Relaxed structures from a DFT study of the reaction O-H* + Ti(OiPr)4 → O-Ti(OiPr)3* + iPrOH (first ligand exchange) on hydroxylated β-Ga2O3(010), with 5.8 terminal OH and 5.8 bridging OH per nm²

They can include metastable forms and reference structures, such as a clean host or a free molecule. Learned potentials proposed many of the starting structures, and made any amorphous part.

A slab (C9Ga48H52O91Ti), relaxed in r2SCAN+rVV10 with the first 64 atoms held:
201
Lattice="11.595 0 0 -2.9132 11.8541 0 0 0 30" pbc="T T F"
H 0.086 2.013 6
H 5.876 2.017 6.003
H 3.481 5.823 6.08
H 9.279 5.826 6.08
H 0.776 6.104 6.14
H 6.575 6.106 6.142
H 3.143 9.469 6.338
H 8.938 9.467 6.337
O 2.661 6.245 6.365
O 8.458 6.245 6.366
O -0.102 5.953 6.536
O 5.697 5.956 6.537
O 2.764 10.25 6.752
O 8.56 10.249 6.75
O -0.211 1.915 6.909
O 5.583 1.913 6.912
H -0.789 7.461 7.335
H 5.008 7.463 7.335
H 4.661 0.448 7.402
H 10.461 0.448 7.402
H -1.98 11.414 7.382
H 3.818 11.414 7.382
H 4.384 3.201 7.571
H 10.173 3.206 7.567
Ga 0.117 4.928 8.009
Ga 5.914 4.929 8.009
Ga 2.827 6.977 7.999
Ga 8.624 6.977 8
O 1.466 0.061 8.066
O 7.263 0.061 8.067
O -1.32 7.886 8.054
O 4.477 7.888 8.054
O 1.3 11.826 8.139
O 7.098 11.827 8.137
O 1.547 3.789 8.156
O 7.344 3.789 8.156
O 4.306 3.982 8.152
O 10.102 3.982 8.155
O 1.374 8.075 8.207
O 7.172 8.075 8.207
Ga 1.709 9.922 8.244
Ga 7.506 9.922 8.243
Ga 1.116 1.959 8.26
Ga 6.912 1.959 8.261
Ga 2.921 4.041 9.534
Ga 8.717 4.042 9.535
Ga 4.236 1.048 9.645
Ga 10.034 1.049 9.644
O 2.686 2.036 9.598
O 8.483 2.036 9.598
O 0.06 5.902 9.586
O 5.857 5.903 9.587
O 2.857 5.961 9.554
O 8.654 5.961 9.555
Ga -0.029 7.827 9.558
Ga 5.768 7.827 9.558
O 0.17 9.835 9.603
O 5.967 9.835 9.604
Ga -1.381 10.825 9.586
Ga 4.416 10.825 9.586
O 2.834 9.941 9.747
O 8.632 9.941 9.747
O 0.026 1.931 9.768
O 5.823 1.93 9.769
O 4.148 3.978 11.045
O -1.29 7.878 11.044
O 4.503 7.886 11.037
O 7.341 3.849 11.14
O 1.536 3.851 11.131
O 9.939 3.981 11.069
Ga -0.046 4.844 11.078
Ga 5.764 4.836 11.074
Ga 2.896 7.008 11.062
Ga 8.698 6.998 11.074
O 1.327 8.014 11.139
O 7.13 8.012 11.133
O 10.075 0.047 11.185
O 4.273 0.051 11.189
Ga 1.324 1.873 11.222
Ga 7.131 1.875 11.216
Ga 1.546 9.995 11.208
Ga 7.35 9.992 11.209
O -1.402 11.82 11.154
O 4.398 11.814 11.154
Ga 2.968 4.049 12.549
Ga 5.681 7.81 12.548
Ga 8.785 4.044 12.614
O 0.028 5.888 12.594
O 5.839 5.897 12.577
O 2.807 5.967 12.578
O 8.617 5.968 12.597
Ga -0.122 7.814 12.569
O 0.097 9.813 12.643
O 5.894 9.794 12.646
Ga 4.352 1.076 12.727
Ga 10.152 1.063 12.727
O 0.166 1.931 12.748
O 5.977 1.911 12.739
O 8.572 2.048 12.656
O 2.77 2.064 12.664
O 2.709 9.939 12.738
O 8.516 9.946 12.736
Ga -1.472 10.824 12.712
Ga 4.324 10.805 12.702
O 4.268 4.017 13.985
O 4.394 7.846 14.023
O -1.393 7.888 14.032
O 10.003 4.011 14.103
Ga 0.008 4.859 14.114
Ga 5.868 4.879 14.107
Ga 2.798 6.975 14.108
Ga 8.633 6.978 14.127
O 1.249 7.957 14.146
O 7.073 7.964 14.128
O 10.069 0.018 14.242
Ga 7.236 1.871 14.234
O 1.606 3.908 14.173
O 7.418 3.9 14.175
Ga 1.445 9.976 14.215
Ga 7.254 9.958 14.22
O 4.29 0.054 14.261
Ga 1.407 1.909 14.27
O -1.423 11.841 14.267
O 4.371 11.792 14.266
Ga 3.184 4.021 15.485
Ga 5.577 7.807 15.468
Ga -0.253 7.855 15.53
O 5.843 2.01 15.607
O 8.575 2.113 15.617
O 2.823 5.908 15.641
O 5.919 5.931 15.602
O 0.106 5.953 15.605
O 0.074 9.72 15.58
O 5.853 9.651 15.615
O 0.042 1.958 15.673
O 2.802 2.189 15.659
Ga 8.821 4.008 15.681
O 8.701 5.954 15.665
O 2.755 9.839 15.718
O 8.547 9.908 15.725
Ga 10.024 1.024 15.798
Ga 4.245 1.062 15.813
Ga -1.388 10.798 15.8
Ga 4.399 10.758 15.801
H -0.127 2.793 16.165
H 6.093 2.658 16.287
H -0.368 5.483 16.331
H 3.381 6.35 16.326
H 9.102 6.445 16.416
H 8.014 10.324 16.444
H 2.22 10.204 16.453
O 10.351 4.014 16.837
O 4.381 4.197 16.96
O 4.588 7.308 17.058
O -1.168 7.603 17.112
O 4.456 0.072 17.311
O 7.253 4.094 17.298
O 7.293 11.847 17.279
Ti 5.988 5.619 17.518
O -1.226 11.489 17.458
O 4.515 11.457 17.46
H -1.323 8.418 17.597
H 0.889 0.111 17.719
H 4.156 3.635 17.708
H 4.427 7.971 17.737
H 0.656 11.739 17.671
H 6.409 11.685 17.654
H 3.654 11.788 17.748
H 10.173 3.928 17.776
H 8.216 8.637 17.927
H 8.381 2.54 17.988
O 7.171 6.909 17.95
H 5.968 1.902 18.239
H 5.894 9.322 18.309
C 7.668 3.257 18.41
C 7.629 8.057 18.65
H 3.125 5.563 18.731
C 6.512 2.467 18.996
H 9.08 4.777 19.079
O 5.135 5.482 19.134
C 6.477 8.918 19.138
H 9.358 7.026 19.429
H 5.822 3.132 19.514
C 8.336 4.093 19.491
C 3.797 5.498 19.6
H 6.898 1.745 19.719
H 3.572 3.328 19.722
H 6.874 9.774 19.688
C 8.531 7.633 19.796
H 5.834 8.345 19.808
H 3.718 7.642 19.917
H 7.593 4.705 20.007
H 8.816 3.444 20.227
H 8.943 8.519 20.284
C 3.493 4.213 20.358
C 3.574 6.718 20.479
H 7.963 7.063 20.534
H 2.477 4.245 20.756
H 2.556 6.721 20.873
H 4.188 4.094 21.192
H 4.274 6.713 21.317

A slab (C9Ga48H52O91Ti), relaxed in r2SCAN+rVV10 with the first 64 atoms held:
201
Lattice="11.595 0 0 -2.9132 11.8541 0 0 0 30" pbc="T T F"
H 0.086 2.013 6
H 5.876 2.017 6.003
H 3.481 5.823 6.08
H 9.279 5.826 6.08
H 0.776 6.104 6.14
H 6.575 6.106 6.142
H 3.143 9.469 6.338
H 8.938 9.467 6.337
O 2.661 6.245 6.365
O 8.458 6.245 6.366
O -0.102 5.953 6.536
O 5.697 5.956 6.537
O 2.764 10.25 6.752
O 8.56 10.249 6.75
O -0.211 1.915 6.909
O 5.583 1.913 6.912
H -0.789 7.461 7.335
H 5.008 7.463 7.335
H 4.661 0.448 7.402
H 10.461 0.448 7.402
H -1.98 11.414 7.382
H 3.818 11.414 7.382
H 4.384 3.201 7.571
H 10.173 3.206 7.567
Ga 0.117 4.928 8.009
Ga 5.914 4.929 8.009
Ga 2.827 6.977 7.999
Ga 8.624 6.977 8
O 1.466 0.061 8.066
O 7.263 0.061 8.067
O -1.32 7.886 8.054
O 4.477 7.888 8.054
O 1.3 11.826 8.139
O 7.098 11.827 8.137
O 1.547 3.789 8.156
O 7.344 3.789 8.156
O 4.306 3.982 8.152
O 10.102 3.982 8.155
O 1.374 8.075 8.207
O 7.172 8.075 8.207
Ga 1.709 9.922 8.244
Ga 7.506 9.922 8.243
Ga 1.116 1.959 8.26
Ga 6.912 1.959 8.261
Ga 2.921 4.041 9.534
Ga 8.717 4.042 9.535
Ga 4.236 1.048 9.645
Ga 10.034 1.049 9.644
O 2.686 2.036 9.598
O 8.483 2.036 9.598
O 0.06 5.902 9.586
O 5.857 5.903 9.587
O 2.857 5.961 9.554
O 8.654 5.961 9.555
Ga -0.029 7.827 9.558
Ga 5.768 7.827 9.558
O 0.17 9.835 9.603
O 5.967 9.835 9.604
Ga -1.381 10.825 9.586
Ga 4.416 10.825 9.586
O 2.834 9.941 9.747
O 8.632 9.941 9.747
O 0.026 1.931 9.768
O 5.823 1.93 9.769
O 4.148 3.979 11.048
O -1.293 7.883 11.033
O 4.504 7.881 11.043
O 1.537 3.848 11.134
O 7.339 3.848 11.14
O 9.941 3.978 11.063
Ga -0.044 4.838 11.073
Ga 5.764 4.836 11.07
Ga 2.901 7.001 11.071
Ga 8.693 7.005 11.068
O 1.333 8.014 11.136
O 7.124 8.013 11.139
O 4.274 0.05 11.189
O 10.07 0.046 11.183
Ga 1.327 1.87 11.219
Ga 7.126 1.875 11.224
Ga 1.554 9.996 11.213
Ga 7.343 9.99 11.206
O -1.401 11.815 11.155
O 4.396 11.816 11.157
Ga -0.114 7.82 12.545
Ga 2.975 4.044 12.557
Ga 8.785 4.046 12.603
O 0.034 5.9 12.579
O 5.841 5.899 12.573
O 2.807 5.96 12.588
O 8.614 5.966 12.585
Ga 5.665 7.815 12.575
O 0.1 9.806 12.645
O 5.884 9.799 12.648
Ga 4.35 1.064 12.734
Ga 10.144 1.067 12.722
O 0.166 1.923 12.739
O 5.968 1.915 12.749
O 2.771 2.06 12.663
O 8.568 2.058 12.663
O 2.715 9.942 12.747
O 8.504 9.933 12.732
Ga -1.479 10.803 12.702
Ga 4.323 10.822 12.716
O 4.275 4.01 14.002
O 4.4 7.834 14.041
O -1.413 7.901 13.984
O 10.038 4.014 14.069
Ga 0.034 4.887 14.103
Ga 5.869 4.89 14.091
Ga 2.81 6.953 14.135
Ga 8.611 6.982 14.113
O 1.26 7.958 14.146
O 10.057 0.015 14.228
O 1.603 3.907 14.178
O 7.413 3.902 14.186
O 7.041 7.944 14.161
Ga 7.231 9.948 14.212
Ga 1.453 9.951 14.229
O 4.264 0.02 14.255
Ga 1.396 1.892 14.255
Ga 7.218 1.902 14.265
O -1.428 11.818 14.255
O 4.354 11.827 14.275
Ga 3.172 3.993 15.502
Ga -0.311 7.846 15.475
O 5.816 1.976 15.648
O 8.594 2.136 15.638
O 2.775 2.154 15.631
O 5.91 5.945 15.625
O 0.121 6.008 15.602
O 8.806 5.98 15.631
Ga 5.53 7.839 15.572
O 0.047 9.675 15.613
O 5.841 9.695 15.594
O 0.044 1.928 15.659
Ga 8.917 4.007 15.651
O 2.838 5.878 15.666
O 8.533 9.897 15.705
Ga 4.213 1.029 15.805
Ga 10.022 1.007 15.787
O 2.736 9.897 15.77
Ga -1.409 10.786 15.786
Ga 4.4 10.802 15.814
H -0.106 2.785 16.13
H 5.696 2.802 16.158
H -0.332 5.451 16.296
H 3.392 6.398 16.333
H 5.488 5.451 16.363
H 7.995 10.282 16.434
H 2.199 10.354 16.465
O 10.548 4.071 16.757
O 4.486 4.038 16.868
O 4.295 7.578 16.96
H 3.704 8.337 17.036
O -1.412 7.684 17.052
O 4.424 0.009 17.288
O 7.295 11.852 17.282
O 7.904 4.517 17.36
Ti 8.613 6.381 17.473
O -1.246 11.458 17.455
O 4.539 11.521 17.464
H -1.349 8.44 17.648
H 0.893 0.129 17.694
H 6.618 0.071 17.733
H 10.371 3.926 17.691
O 7.278 7.576 17.665
H 0.624 11.687 17.653
H 6.406 11.714 17.656
H 4.19 3.829 17.757
H 6.845 2.852 17.851
H 6.257 9.279 18.077
H 9.172 2.266 18.331
C 7.455 3.597 18.372
H 0.388 5.832 18.433
H 8.682 9.748 18.474
C 6.864 8.562 18.639
H 5.855 4.954 18.887
C 8.606 2.868 19.044
O 9.404 6.171 19.086
H 5.179 7.372 19.244
C 8.064 9.272 19.235
C 6.6 4.334 19.387
H 9.265 3.58 19.547
C 0.14 5.64 19.478
H -0.049 4.571 19.608
C 6.01 7.904 19.704
H 8.214 2.181 19.797
H -0.833 7.52 19.782
H 8.668 8.573 19.819
C -1.073 6.453 19.904
H 7.721 10.066 19.902
H 6.088 3.621 20.037
H 7.222 4.978 20.012
H 1.006 5.905 20.088
H 6.611 7.212 20.298
H 5.609 8.672 20.37
C -1.459 6.199 21.352
H 9.902 5.143 21.5
H 9.258 6.788 21.623
H -0.638 6.469 22.02

A slab (C9Ga48H52O91Ti), relaxed in r2SCAN+rVV10 with the first 64 atoms held:
201
Lattice="11.595 0 0 -2.9132 11.8541 0 0 0 30" pbc="T T F"
H 0.086 2.013 6
H 5.876 2.017 6.003
H 3.481 5.823 6.08
H 9.279 5.826 6.08
H 0.776 6.104 6.14
H 6.575 6.106 6.142
H 3.143 9.469 6.338
H 8.938 9.467 6.337
O 2.661 6.245 6.365
O 8.458 6.245 6.366
O -0.102 5.953 6.536
O 5.697 5.956 6.537
O 2.764 10.25 6.752
O 8.56 10.249 6.75
O -0.211 1.915 6.909
O 5.583 1.913 6.912
H -0.789 7.461 7.335
H 5.008 7.463 7.335
H 4.661 0.448 7.402
H 10.461 0.448 7.402
H -1.98 11.414 7.382
H 3.818 11.414 7.382
H 4.384 3.201 7.571
H 10.173 3.206 7.567
Ga 0.117 4.928 8.009
Ga 5.914 4.929 8.009
Ga 2.827 6.977 7.999
Ga 8.624 6.977 8
O 1.466 0.061 8.066
O 7.263 0.061 8.067
O -1.32 7.886 8.054
O 4.477 7.888 8.054
O 1.3 11.826 8.139
O 7.098 11.827 8.137
O 1.547 3.789 8.156
O 7.344 3.789 8.156
O 4.306 3.982 8.152
O 10.102 3.982 8.155
O 1.374 8.075 8.207
O 7.172 8.075 8.207
Ga 1.709 9.922 8.244
Ga 7.506 9.922 8.243
Ga 1.116 1.959 8.26
Ga 6.912 1.959 8.261
Ga 2.921 4.041 9.534
Ga 8.717 4.042 9.535
Ga 4.236 1.048 9.645
Ga 10.034 1.049 9.644
O 2.686 2.036 9.598
O 8.483 2.036 9.598
O 0.06 5.902 9.586
O 5.857 5.903 9.587
O 2.857 5.961 9.554
O 8.654 5.961 9.555
Ga -0.029 7.827 9.558
Ga 5.768 7.827 9.558
O 0.17 9.835 9.603
O 5.967 9.835 9.604
Ga -1.381 10.825 9.586
Ga 4.416 10.825 9.586
O 2.834 9.941 9.747
O 8.632 9.941 9.747
O 0.026 1.931 9.768
O 5.823 1.93 9.769
O 4.148 3.979 11.047
O -1.293 7.881 11.032
O 4.505 7.881 11.042
O 1.537 3.849 11.133
O 7.339 3.848 11.14
O 9.94 3.979 11.065
Ga -0.043 4.839 11.074
Ga 5.764 4.836 11.07
Ga 2.901 7.001 11.071
Ga 8.693 7.002 11.071
O 1.333 8.014 11.135
O 7.124 8.013 11.138
O 4.274 0.049 11.188
O 10.071 0.046 11.183
Ga 1.327 1.87 11.219
Ga 7.127 1.876 11.223
Ga 1.554 9.996 11.212
Ga 7.344 9.99 11.207
O -1.402 11.815 11.155
O 4.397 11.817 11.157
Ga -0.114 7.819 12.543
Ga 2.975 4.044 12.556
Ga 8.785 4.046 12.606
O 0.034 5.898 12.582
O 5.841 5.9 12.572
O 2.808 5.96 12.588
O 8.613 5.966 12.589
Ga 5.667 7.815 12.574
O 0.1 9.805 12.644
O 5.885 9.799 12.647
Ga 4.351 1.065 12.732
Ga 10.145 1.067 12.721
O 0.166 1.924 12.739
O 5.969 1.914 12.746
O 2.771 2.061 12.663
O 8.57 2.059 12.662
O 2.716 9.942 12.745
O 8.506 9.933 12.732
Ga -1.478 10.804 12.703
Ga 4.323 10.821 12.715
O 4.275 4.01 13.999
O 4.399 7.837 14.039
O -1.413 7.897 13.983
O 10.037 4.014 14.076
Ga 0.033 4.885 14.107
Ga 5.87 4.888 14.089
Ga 2.812 6.953 14.135
Ga 8.61 6.979 14.121
O 1.261 7.957 14.144
O 10.058 0.016 14.227
O 1.604 3.907 14.179
O 7.413 3.9 14.184
O 7.043 7.945 14.161
Ga 7.233 9.949 14.212
Ga 1.455 9.952 14.227
O 4.264 0.02 14.251
Ga 1.398 1.891 14.256
Ga 7.219 1.902 14.263
O -1.428 11.818 14.257
O 4.355 11.827 14.274
Ga 3.173 3.993 15.5
Ga -0.305 7.848 15.469
O 5.815 1.976 15.642
O 8.595 2.134 15.637
O 2.776 2.154 15.629
O 5.913 5.949 15.618
O 0.129 6.008 15.605
O 8.803 5.974 15.638
Ga 5.53 7.841 15.568
O 0.052 9.677 15.61
O 5.843 9.695 15.595
O 0.043 1.934 15.659
Ga 8.914 4.006 15.658
O 2.844 5.879 15.667
O 8.533 9.901 15.704
Ga 4.213 1.027 15.803
Ga 10.024 1.006 15.786
O 2.738 9.896 15.766
Ga -1.408 10.783 15.789
Ga 4.401 10.801 15.813
H -0.104 2.789 16.131
H 5.686 2.807 16.14
H -0.313 5.466 16.314
H 3.4 6.397 16.334
H 5.504 5.457 16.364
H 7.996 10.281 16.435
H 2.201 10.347 16.463
O 10.542 4.08 16.785
O 4.491 4.035 16.859
O 4.313 7.567 16.967
O -1.423 7.692 17.025
H 3.735 8.331 17.082
O 4.427 0.012 17.288
O 10.21 0.001 17.283
O 7.893 4.511 17.352
Ti 8.641 6.373 17.483
O -1.241 11.468 17.452
O 4.538 11.519 17.464
H 0.895 0.133 17.693
H 6.617 0.071 17.732
H 4.209 3.792 17.744
H 10.349 3.869 17.703
O 7.307 7.56 17.692
H -1.293 8.388 17.68
H 0.627 11.693 17.655
H 6.409 11.713 17.657
H 6.783 2.872 17.817
H 6.298 9.273 18.086
H 9.104 2.239 18.307
C 7.409 3.597 18.349
H 8.714 9.752 18.473
H 0.444 6.569 18.592
C 6.902 8.559 18.655
H 5.827 4.977 18.86
C 8.526 2.821 19.026
O 9.426 6.122 19.088
C 8.108 9.269 19.24
H 5.221 7.372 19.273
C 6.563 4.347 19.361
H 9.182 3.494 19.583
C 0.11 6.735 19.617
H 8.1 2.109 19.736
H -0.145 7.792 19.738
C 6.046 7.918 19.728
H -0.787 4.806 19.81
H 8.724 8.566 19.806
H 7.771 10.056 19.919
H 6.041 3.642 20.013
H 7.192 4.985 19.984
C -1.085 5.856 19.952
H 0.938 6.508 20.291
H 6.646 7.239 20.34
H 5.637 8.696 20.376
C 10.043 6.04 21.387
H 9.187 5.398 21.598
H 9.747 7.077 21.554
H -0.75 5.791 22.084

A slab (C9Ga48H52O91Ti), relaxed in r2SCAN+rVV10 with the first 64 atoms held:
201
Lattice="11.595 0 0 -2.9132 11.8541 0 0 0 30" pbc="T T F"
H 0.086 2.013 6
H 5.876 2.017 6.003
H 3.481 5.823 6.08
H 9.279 5.826 6.08
H 0.776 6.104 6.14
H 6.575 6.106 6.142
H 3.143 9.469 6.338
H 8.938 9.467 6.337
O 2.661 6.245 6.366
O 8.458 6.245 6.366
O -0.102 5.953 6.536
O 5.697 5.956 6.538
O 8.56 10.249 6.75
O 2.764 10.25 6.752
O -0.211 1.915 6.909
O 5.583 1.913 6.912
H -0.789 7.461 7.334
H 5.008 7.463 7.335
H 4.661 0.448 7.402
H 10.461 0.448 7.402
H -1.98 11.414 7.382
H 3.818 11.414 7.382
H 4.384 3.201 7.571
H 10.173 3.206 7.567
Ga 0.117 4.928 8.009
Ga 5.914 4.929 8.009
Ga 2.827 6.977 7.999
Ga 8.624 6.977 8
O 1.466 0.061 8.066
O 7.262 0.062 8.067
O -1.32 7.886 8.054
O 4.476 7.888 8.054
O 1.3 11.826 8.138
O 7.098 11.827 8.137
O 1.547 3.789 8.156
O 7.344 3.789 8.156
O 4.306 3.982 8.152
O 10.102 3.982 8.155
O 1.374 8.075 8.206
O 7.172 8.075 8.206
Ga 1.709 9.922 8.244
Ga 7.506 9.922 8.244
Ga 1.116 1.959 8.26
Ga 6.912 1.959 8.261
Ga 2.921 4.041 9.534
Ga 8.717 4.042 9.535
Ga 4.236 1.048 9.644
Ga 10.034 1.049 9.644
O 2.686 2.036 9.598
O 8.483 2.036 9.598
O 0.06 5.902 9.586
O 5.857 5.903 9.587
O 2.857 5.961 9.554
O 8.654 5.961 9.554
Ga -0.03 7.827 9.558
Ga 5.768 7.827 9.558
O 0.17 9.834 9.603
O 5.967 9.835 9.604
Ga -1.381 10.825 9.586
Ga 4.416 10.825 9.586
O 2.834 9.941 9.747
O 8.632 9.941 9.747
O 0.026 1.931 9.768
O 5.823 1.93 9.769
O 4.147 3.977 11.047
O 4.505 7.885 11.04
O 7.343 3.849 11.135
O 1.535 3.855 11.13
O 9.94 3.984 11.066
Ga 5.763 4.832 11.068
Ga -0.045 4.851 11.084
Ga 2.896 7.012 11.061
Ga 8.701 6.996 11.077
O -1.287 7.876 11.055
O 1.326 8.012 11.141
O 7.132 8.01 11.135
O 4.271 0.05 11.187
O 10.077 0.043 11.184
Ga 1.321 1.876 11.222
Ga 7.135 1.872 11.212
Ga 1.542 9.991 11.206
Ga 7.354 9.989 11.212
O -1.404 11.822 11.153
O 4.401 11.811 11.155
O 8.574 2.044 12.648
Ga 8.781 4.043 12.603
Ga 2.963 4.054 12.551
O 0.031 5.892 12.601
O 5.843 5.892 12.57
O 2.813 5.971 12.578
O 8.627 5.971 12.603
Ga -0.125 7.818 12.593
Ga 5.685 7.804 12.551
O 0.095 9.812 12.634
O 5.899 9.787 12.65
Ga 4.348 1.086 12.716
Ga 10.153 1.06 12.726
O 0.16 1.94 12.744
O 5.974 1.918 12.729
O 2.765 2.07 12.661
O 2.711 9.935 12.733
O 8.521 9.938 12.739
Ga -1.47 10.826 12.712
Ga 4.327 10.797 12.699
O 4.259 4.015 13.994
O 4.407 7.843 14.029
O 10.006 4.015 14.091
Ga 0.009 4.872 14.127
Ga 5.869 4.859 14.087
Ga 2.805 6.984 14.106
Ga 8.65 6.969 14.143
O -1.374 7.877 14.087
O 7.084 7.952 14.149
O 10.067 0.014 14.24
O 4.297 0.07 14.248
Ga 7.227 1.864 14.224
O 1.602 3.916 14.176
O 7.414 3.879 14.155
O 1.255 7.959 14.156
Ga 1.447 9.99 14.205
Ga 7.257 9.953 14.223
O 1.481 0.001 14.257
Ga 1.402 1.918 14.266
O 4.368 11.79 14.261
Ga 3.173 4.031 15.494
Ga 5.588 7.801 15.48
O 0.075 9.765 15.529
O 5.831 2.024 15.6
O 8.565 2.102 15.609
Ga 8.851 3.984 15.645
O 0.062 5.943 15.627
O 2.806 5.916 15.639
O 5.89 5.902 15.587
Ga -0.202 7.867 15.584
O 5.852 9.651 15.615
O 0.038 1.955 15.665
O 2.798 2.199 15.661
O 8.723 5.918 15.663
O 2.756 9.842 15.712
O 8.551 9.904 15.723
Ga 10.022 1.019 15.797
Ga 4.238 1.066 15.804
Ga -1.391 10.807 15.791
Ga 4.398 10.758 15.799
H -0.124 2.777 16.181
H 6.1 2.647 16.294
H -0.443 5.5 16.344
H 3.351 6.356 16.333
H 2.216 10.207 16.444
H 8.295 6.333 16.457
H 8.021 10.304 16.451
O 10.322 3.955 16.854
O 4.326 4.236 17.018
O 4.59 7.308 17.067
O 10.205 0 17.285
O 4.449 0.067 17.298
O 7.179 4.073 17.345
O -0.682 7.787 17.339
Ti 5.965 5.587 17.488
O -1.221 11.494 17.452
O 4.507 11.477 17.452
O 7.281 6.915 17.625
H 0.887 0.091 17.731
H 4.429 7.986 17.73
H -0.627 8.661 17.739
H 0.647 11.741 17.658
H 6.41 11.694 17.663
H 3.638 11.793 17.734
H 4.049 3.723 17.783
H 10.107 3.863 17.784
H 8.475 8.535 17.832
H 8.172 2.405 17.958
H 6.139 9.324 18.14
H 5.741 1.903 18.233
C 7.526 3.158 18.421
C 7.796 7.958 18.467
H 2.656 5.54 18.842
C 6.308 2.447 18.988
C 6.682 8.861 18.965
H 9.053 4.533 19.155
O 5.337 5.607 19.175
H 9.414 6.762 19.214
H 5.649 3.158 19.493
C 8.266 3.88 19.534
C 8.6 7.369 19.607
H 5.989 8.302 19.599
H 7.11 9.67 19.561
H 6.639 1.712 19.726
C 3.036 5.276 19.831
H 3.157 4.19 19.894
H 4.2 7.06 20.033
H 7.577 4.508 20.101
C 4.356 5.974 20.12
H 8.711 3.152 20.216
H 9.039 8.178 20.197
H 7.963 6.769 20.26
H 2.29 5.571 20.571
C 4.885 5.667 21.511
H 5.044 4.592 21.624
H 5.834 6.178 21.68
H 4.173 5.993 22.272
